1. AlN (aluminium nitride), complex of Zn on the Al site and an Al vacancy, net spin 3 μB at charge +1 and 2 μB at charge 0: DD-r2SCAN (remark: the same atoms are lower as another defect; the spin is unsure; may be a broken-symmetry spin state; such values missed their lab check) vertical transition energy for radiative electron capture, initial charge state +1 4.73 eV, vertical photoionisation energy for electron release from charge state 0 6.34 eV, vertical emission energy for radiative capture of a hole by the defect in charge state 0 0.31 eV, vertical photoionization energy for hole emission from charge state +1 1.92 eV
2. monoclinic HfO2 (space group P21/c), Sc on Hf's site next to a vacancy of O, on the O site with 3 Hf neighbours at a mean 2.08 Å, net spin 1 μB at charge +2 and 0 μB at charge +1: HISS (remark: such values missed their lab check) vertical transition energy for radiative electron capture, initial charge state +2 4.22 eV
3. GaAs (gallium monoarsenide), Ru interstitial defect, net spin 1 μB at charge +1 and 2 μB at charge 0: HSE06 (remark: such energies were too low in their lab check) vertical transition energy for radiative electron capture, initial charge state +1 0.59 eV, vertical photoionisation energy for electron release from charge state 0 0.94 eV, vertical emission energy for radiative capture of a hole by the defect in charge state 0 0.41 eV, vertical photoionization energy for hole emission from charge state +1 0.76 eV
4. m-zirconium(IV) oxide, As on the O site, on the O site with 4 Zr neighbours at a mean 2.21 Å, net spin 1 μB at charge +4 and 0 μB at charge +3: HISS (remark: it has rearranged away from the named sites; one charge is never the lowest (negative U); the host also self-traps holes; such values missed their lab check) vertical emission energy for radiative capture of a hole by the defect in charge state +3 1.21 eV, vertical photoionization energy for hole emission from charge state +4 3.10 eV
5. bixbyite diindium trioxide, Na on the In site, on the In site with 6 O neighbours at a mean 2.19 Å, net spin 1 μB at charge +1 and 0 μB at charge 0: HISS (remark: the same atoms are lower as another defect; the host also self-traps holes; such values missed their lab check) vertical emission energy for radiative capture of a hole by the defect in charge state 0 0.13 eV, vertical photoionization energy for hole emission from charge state +1 2.33 eV
6. 4H-carborundum, Zn on the Si site, on the hexagonal site of Si, net spin 2 μB at charge 0 and 1 μB at charge -1, in a metastable form at charge 0 and -1: HISS (remark: the spin is unsure; such values missed their lab check) vertical transition energy for radiative electron capture, initial charge state 0 2.31 eV, vertical photoionisation energy for electron release from charge state -1 3.15 eV, vertical emission energy for radiative capture of a hole by the defect in charge state -1 0.53 eV, vertical photoionization energy for hole emission from charge state 0 1.37 eV
7. beta-gallium sesquioxide (space group C2/m), Se on the O site, on the O site with 3 Ga neighbours at a mean 1.91 Å, net spin 0 μB at charge +4 and 1 μB at charge +3, in a metastable form at charge +4: DD-r2SCAN (remark: it has rearranged away from the named sites; a lower electronic state was found; one charge is never the lowest (negative U); an unsure charge correction; such values missed their lab check) vertical transition energy for radiative electron capture, initial charge state +4 1.18 eV
8. GaN (gallium mononitride), complex of Fe on the Ga site and a N vacancy, net spin 5 μB at charge +3 and 4 μB at charge +2, in a metastable form at charge +3: DD-r2SCAN (remark: such values missed their lab check) vertical transition energy for radiative electron capture, initial charge state +3 3.12 eV, vertical photoionization energy for hole emission from charge state +3 0.57 eV